Computed values

Compound & System & Theory & Remark & Result \\
\hline
wurtzite Al0.67Sc0.33N(0001) thin-film capacitor with its top and bottom Pt(111) electrodes shorted together & 8 cation planes thick, ordered alloy with zigzag chains of the rarer cation, fcc Pt strained to fit the film, abrupt single-domain model, with Mo in place of the metal of the electrode's first plane at its top interface & r²SCAN+rVV10 & not checked against measurements; an electrode reconstructed & change in mean electron barrier of both interfaces on polarization reversal (Pup − P_down) 0.12 eV; energy of the up-polarized state relative to the down-polarized state 2.31 J m-2; V_top for equally stable P↑ and P↓ states (first order) -1.04 V \\
zero-bias MIM junction of FE HfO2(001) (Pca2_1) with Mo(110) on both sides & 8 cation planes thick, bcc Mo strained to fit the film, abrupt single-domain model, polarization counted from cubic fluorite, with 1/2 O added for each outermost cation at its top interface & TASK on r²SCAN+rVV10 geometries & not checked against measurements & change in mean electron barrier of both interfaces on polarization reversal (Pup − P_down) -0.37 eV \\
zero-bias MIM junction of FE Hf0.5Zr0.5O2(001) (Pca2_1) with Mo(110) on both sides & 8 cation planes thick, ordered alloy, bcc Mo strained to fit the film, abrupt single-domain model, polarization counted from cubic fluorite, with V in place of all the outermost cations and 1/2 O added for each outermost cation at its top interface & LDA on r²SCAN+rVV10 geometries & not checked against measurements; sensitive to spin & change in mean electron barrier of both interfaces on polarization reversal (Pup − P_down) 0.14 eV \\
(001)-oriented polar orthorhombic Hf0.5Zr0.5O2 (space group Pca2_1) between short-circuited titanium-terminated TiN(111) electrodes & 8 cation planes thick, ordered alloy, rock-salt TiN strained to fit the film, abrupt single-domain model, polarization counted from cubic fluorite, with 1/2 O removed and 1/2 F added for each outermost cation at its top interface & PBEsol on r²SCAN+rVV10 geometries & not checked against measurements & change in mean electron barrier of both interfaces on polarization reversal (Pup − P_down) 0.15 eV; energy of the up-polarized state relative to the down-polarized state -0.10 J m-2 \\
wurtzite AlN(0001) sandwiched between short-circuited Ru(0001) electrodes & 8 cation planes thick, hcp Ru strained to fit the film, abrupt single-domain model, with 1/3 N added for each outermost cation at its top interface & PBEsol on r²SCAN+rVV10 geometries & not checked against measurements & change in mean electron barrier of both interfaces on polarization reversal (Pup − P_down) 0.17 eV; energy of the up-polarized state relative to the down-polarized state -1.01 J m-2 \\